We ran r2SCAN on RbCeON [R3m] and found that its m_e* (DOS) is 14 m_e, its N_c at 300 K is 1.3e+21 per cm³, its gap to the next-higher conduction band is 0.20 eV, its valence-band hole effective mass is 3.7 m_e, its DOS effective mass m*_DOS (holes) is 13 m_e and its effective density of states in the valence band at 300 K is 1.2e+21 per cm³.
When Ba2SnTe3 [P-3m1] is calculated with r²SCAN+rVV10, the m_e* (DOS) is 0.46 m_e, the N_c at 300 K is 7.7e+18 per cm³, the gap to the next-higher conduction band is 0.59 eV, the valence-band hole effective mass is 2.6 m_e, the DOS effective mass m*_DOS (holes) is 8.1 m_e and the effective density of states in the valence band at 300 K is 5.8e+20 per cm³.
When K2SrCdSb2 [Pmc21] is calculated with r²SCAN+rVV10, the m_e* (DOS) is 0.15 m_e, the N_c at 300 K is 1.4e+18 per cm³, the gap to the next-higher conduction band is 0.83 eV, the valence-band hole effective mass is 0.62 m_e, the DOS effective mass m*_DOS (holes) is 1.0 m_e and the effective density of states in the valence band at 300 K is 2.7e+19 per cm³.
We ran r²SCAN+rVV10 on C12H13N3O4 [Cc] and found that its m_e* (DOS) is 15 m_e, its N_c at 300 K is 1.4e+21 per cm³, its gap to the next-higher conduction band is 0.00 eV, its valence-band hole effective mass is 9.4 m_e, its DOS effective mass m*_DOS (holes) is 12 m_e and its effective density of states in the valence band at 300 K is 1e+21 per cm³.
When Li2UCl5 [Pmmn] is calculated with r²SCAN+U, the m_e* (DOS) is 4.6 m_e, the N_c at 300 K is 2.5e+20 per cm³, the E(next same-spin CB) − E(lowest CB) is 0.00 eV, the DOS effective mass m*_DOS (holes) is 26 m_e, the effective density of states in the valence band at 300 K is 3.3e+21 per cm³ and the energy separation to the next valence band of the same spin is 0.00 eV.
When ordered In0.5Ga0.5F2 [C2/c] is calculated with r2SCAN, the m_e* (DOS) is 1.3 m_e, the N_c at 300 K is 3.6e+19 per cm³, the gap to the next-higher conduction band is 0.80 eV, the valence-band hole effective mass is 1.3 m_e, the DOS effective mass m*_DOS (holes) is 1.5 m_e and the effective density of states in the valence band at 300 K is 4.7e+19 per cm³.
When Rb3VF6 [P-1] is calculated with r²SCAN+U, the m_e* (DOS) is 21 m_e, the N_c at 300 K is 2.4e+21 per cm³, the E(next same-spin CB) − E(lowest CB) is 1.86 eV, the E_CBM(opposite spin) − E_CBM is 1.25 eV, the DOS effective mass m*_DOS (holes) is 22 m_e and the effective density of states in the valence band at 300 K is 2.6e+21 per cm³.
We ran r2SCAN on Mg2GeSe4 [Pnma] and found that its m_e* (DOS) is 0.77 m_e, its N_c at 300 K is 1.7e+19 per cm³, its gap to the next-higher conduction band is 0.22 eV, its valence-band hole effective mass is 1.3 m_e, its DOS effective mass m*_DOS (holes) is 1.5 m_e and its effective density of states in the valence band at 300 K is 4.5e+19 per cm³.
When FrNi(SeO4)2 [P-1] is calculated with r²SCAN+U, the m_e* (DOS) is 8.7 m_e, the N_c at 300 K is 6.4e+20 per cm³, the E(next same-spin CB) − E(lowest CB) is 1.97 eV, the valence-band hole effective mass is 8.3 m_e, the DOS effective mass m*_DOS (holes) is 7.7 m_e and the effective density of states in the valence band at 300 K is 5.3e+20 per cm³.
When AcH2I [P-3m1] is calculated with r²SCAN+rVV10, the m_e* (DOS) is 1.3 m_e, the N_c at 300 K is 3.8e+19 per cm³, the gap to the next-higher conduction band is 1.52 eV, the valence-band hole effective mass is 1.7 m_e, the DOS effective mass m*_DOS (holes) is 2.5 m_e and the effective density of states in the valence band at 300 K is 1e+20 per cm³.
When SrCuH3 [Cmc21] is calculated with r2SCAN, the m_e* (DOS) is 0.76 m_e, the N_c at 300 K is 1.7e+19 per cm³, the gap to the next-higher conduction band is 0.84 eV, the valence-band hole effective mass is 0.55 m_e, the DOS effective mass m*_DOS (holes) is 0.54 m_e and the effective density of states in the valence band at 300 K is 9.9e+18 per cm³.
When Li4TiSnO6 [C2] is calculated with r2SCAN, the m_e* (DOS) is 3.2 m_e, the N_c at 300 K is 1.4e+20 per cm³, the gap to the next-higher conduction band is 0.32 eV, the valence-band hole effective mass is 2.7 m_e, the DOS effective mass m*_DOS (holes) is 8.6 m_e and the effective density of states in the valence band at 300 K is 6.3e+20 per cm³.
When BaAg2SiSe2S2 [C2] is calculated with r²SCAN+rVV10, the m_e* (DOS) is 0.26 m_e, the N_c at 300 K is 3.4e+18 per cm³, the gap to the next-higher conduction band is 1.34 eV, the valence-band hole effective mass is 0.43 m_e, the DOS effective mass m*_DOS (holes) is 0.43 m_e and the effective density of states in the valence band at 300 K is 7.2e+18 per cm³.
We ran r²SCAN+U on LiTl2MoF6 [Fm-3m] and found that its m_e* (DOS) is 0.67 m_e, its N_c at 300 K is 1.4e+19 per cm³, its E(next same-spin CB) − E(lowest CB) is 1.27 eV, its E_CBM(opposite spin) − E_CBM is 0.17 eV, its valence-band hole effective mass is 7.7 m_e and its DOS effective mass m*_DOS (holes) is 17 m_e.
We ran r²SCAN+U on Co5RhO8 [R-3m] and found that its m_e* (DOS) is 2.1 m_e, its N_c at 300 K is 7.4e+19 per cm³, its E(next same-spin CB) − E(lowest CB) is 0.10 eV, its valence-band hole effective mass is 5.5 m_e, its DOS effective mass m*_DOS (holes) is 15 m_e and its effective density of states in the valence band at 300 K is 1.5e+21 per cm³.
When Ca3USc2As6 [C2/m] is calculated with r2SCAN, the m_e* (DOS) is 12 m_e, the N_c at 300 K is 1e+21 per cm³, the gap to the next-higher conduction band is 0.15 eV, the valence-band hole effective mass is 1.7 m_e, the DOS effective mass m*_DOS (holes) is 2.7 m_e and the effective density of states in the valence band at 300 K is 1.1e+20 per cm³.
We ran r2SCAN on CsNaCd3O4 [Cm] and found that its m_e* (DOS) is 0.27 m_e, its N_c at 300 K is 3.4e+18 per cm³, its gap to the next-higher conduction band is 3.50 eV, its valence-band hole effective mass is 3.1 m_e, its DOS effective mass m*_DOS (holes) is 3.8 m_e and its effective density of states in the valence band at 300 K is 1.8e+20 per cm³.
When KNa2P [Pmmn] is calculated with r²SCAN+rVV10, the m_e* (DOS) is 0.16 m_e, the N_c at 300 K is 1.6e+18 per cm³, the gap to the next-higher conduction band is 0.70 eV, the valence-band hole effective mass is 1.5 m_e, the DOS effective mass m*_DOS (holes) is 4.7 m_e and the effective density of states in the valence band at 300 K is 2.6e+20 per cm³.
When RbInBr2 [Pmmn] is calculated with r²SCAN+rVV10, the m_e* (DOS) is 1.4 m_e, the N_c at 300 K is 4.1e+19 per cm³, the gap to the next-higher conduction band is 0.00 eV, the valence-band hole effective mass is 0.91 m_e, the DOS effective mass m*_DOS (holes) is 4.1 m_e and the effective density of states in the valence band at 300 K is 2.1e+20 per cm³.
When SrV2SiO8 [P-3] is calculated with r2SCAN, the m_e* (DOS) is 18 m_e, the N_c at 300 K is 2e+21 per cm³, the gap to the next-higher conduction band is 0.00 eV, the valence-band hole effective mass is 2.5 m_e, the DOS effective mass m*_DOS (holes) is 3.3 m_e and the effective density of states in the valence band at 300 K is 1.5e+20 per cm³.
We ran r²SCAN+U on BiCoPa2O8 [I-4] and found that its m_e* (DOS) is 25 m_e, its N_c at 300 K is 3.2e+21 per cm³, its E(next same-spin CB) − E(lowest CB) is 0.25 eV, its valence-band hole effective mass is 1.2 m_e, its DOS effective mass m*_DOS (holes) is 3.3 m_e and its effective density of states in the valence band at 300 K is 1.5e+20 per cm³.
We ran r²SCAN+rVV10 on C32H34B2N4O4 [P-1] and found that its m_e* (DOS) is 6.3 m_e, its N_c at 300 K is 4e+20 per cm³, its gap to the next-higher conduction band is 1.97 eV, its valence-band hole effective mass is 7.8 m_e, its DOS effective mass m*_DOS (holes) is 6.8 m_e and its effective density of states in the valence band at 300 K is 4.5e+20 per cm³.
We ran r2SCAN on Rb3Ca2PuO6 [C2/m] and found that its m_e* (DOS) is 28 m_e, its N_c at 300 K is 3.7e+21 per cm³, its E(next same-spin CB) − E(lowest CB) is 0.37 eV, its valence-band hole effective mass is 15 m_e, its DOS effective mass m*_DOS (holes) is 11 m_e and its effective density of states in the valence band at 300 K is 8.6e+20 per cm³.
When Sr2Co3O8 [P-1] is calculated with r²SCAN+U, the m_e* (DOS) is 14 m_e, the N_c at 300 K is 1.3e+21 per cm³, the E(next same-spin CB) − E(lowest CB) is 0.13 eV, the E_CBM(opposite spin) − E_CBM is 0.09 eV, the valence-band hole effective mass is 3.6 m_e and the DOS effective mass m*_DOS (holes) is 2.3 m_e.
When YTiIrO6 [C2/c] is calculated with r2SCAN, the m_e* (DOS) is 6.1 m_e, the N_c at 300 K is 3.8e+20 per cm³, the E(next same-spin CB) − E(lowest CB) is 0.11 eV, the valence-band hole effective mass is 7.2 m_e, the DOS effective mass m*_DOS (holes) is 8.7 m_e and the effective density of states in the valence band at 300 K is 6.5e+20 per cm³.
When LiY4BiS8 [R3m] is calculated with r²SCAN+rVV10, the m_e* (DOS) is 1.1 m_e, the N_c at 300 K is 3.1e+19 per cm³, the gap to the next-higher conduction band is 0.00 eV, the valence-band hole effective mass is 0.82 m_e, the DOS effective mass m*_DOS (holes) is 1.4 m_e and the effective density of states in the valence band at 300 K is 4.1e+19 per cm³.
We ran r²SCAN+rVV10 on Na2OsCl6 [R-3] and found that its m_e* (DOS) is 9.0 m_e, its N_c at 300 K is 6.7e+20 per cm³, its E(next same-spin CB) − E(lowest CB) is 0.01 eV, its valence-band hole effective mass is 10 m_e, its DOS effective mass m*_DOS (holes) is 9.6 m_e and its effective density of states in the valence band at 300 K is 7.4e+20 per cm³.
When Sr3CrN4 [Pmn21] is calculated with r2SCAN, the m_e* (DOS) is 2.9 m_e, the N_c at 300 K is 1.2e+20 per cm³, the gap to the next-higher conduction band is 0.13 eV, the valence-band hole effective mass is 2.6 m_e, the DOS effective mass m*_DOS (holes) is 2.6 m_e and the effective density of states in the valence band at 300 K is 1e+20 per cm³.
We ran r²SCAN+U on LuNiO3 perovskite [P21/c] and found that its m_e* (DOS) is 3.2 m_e, its N_c at 300 K is 1.4e+20 per cm³, its E(next same-spin CB) − E(lowest CB) is 0.00 eV, its E_CBM(opposite spin) − E_CBM is 1.32 eV, its valence-band hole effective mass is 0.89 m_e and its DOS effective mass m*_DOS (holes) is 1.4 m_e.
We ran r2SCAN on La2(HPO3)3·2H2O [P-1] and found that its m_e* (DOS) is 22 m_e, its N_c at 300 K is 2.6e+21 per cm³, its gap to the next-higher conduction band is 0.00 eV, its valence-band hole effective mass is 13 m_e, its DOS effective mass m*_DOS (holes) is 14 m_e and its effective density of states in the valence band at 300 K is 1.3e+21 per cm³.
When Ca3CeTh2P6 [C2/m] is calculated with r²SCAN+rVV10, the m_e* (DOS) is 9.8 m_e, the N_c at 300 K is 7.7e+20 per cm³, the gap to the next-higher conduction band is 0.00 eV, the valence-band hole effective mass is 0.95 m_e, the DOS effective mass m*_DOS (holes) is 1.4 m_e and the effective density of states in the valence band at 300 K is 4.3e+19 per cm³.
We ran r2SCAN on Eu3SbO7 [Cmcm] and found that its m_e* (DOS) is 8.5 m_e, its N_c at 300 K is 6.2e+20 per cm³, its E(next same-spin CB) − E(lowest CB) is 0.00 eV, its E_CBM(opposite spin) − E_CBM is 2.89 eV, its valence-band hole effective mass is 2.9 m_e and its DOS effective mass m*_DOS (holes) is 1.7 m_e.